* wurtzite ZnO [P63mc], S on O's site next to a vacancy of O, charge +1, spin 1/2, about Cs symmetry, nucleus: Zn with 3 O at 1.93 to 1.94 Å, 3.07 Å from the atom with the most spin, mean of 2 alike: HSE (remark: this charge is never the stable one; the isotropic part lacks core polarization) isotropic ⁶⁷Zn hyperfine coupling a 78.7 MHz, axial ⁶⁷Zn hyperfine coupling b (A∥ = a + 2b) 6.48 MHz
* alpha-alumina, pair made of Ga substituting for Al and Zn substituting for Al, charge +1, spin 1, about C1 symmetry, nucleus: Zn with 6 O at 1.92 to 2.23 Å, part of the defect, 2.23 Å from the atom with the most spin: r²SCAN on HSE06 geometries (remark: HSE06, which gave the structure, may spread the hole too far; the isotropic part lacks core polarization) isotropic ⁶⁷Zn hyperfine coupling a -44.6 MHz, axial ⁶⁷Zn hyperfine coupling b (A∥ = a + 2b) -3.64 MHz
* aluminum nitride (AlN), pair made of Y substituting for Al and Zn substituting for Al, charge +1, spin 1, about C1 symmetry, nucleus: Zn with 4 N at 1.93 to 2.19 Å, part of the defect, 1.96 Å from the atom with the most spin: PBEsol on HSE06 geometries (remark: the isotropic part lacks core polarization) isotropic ⁶⁷Zn hyperfine coupling a -20.2 MHz, axial ⁶⁷Zn hyperfine coupling b (A∥ = a + 2b) 1.67 MHz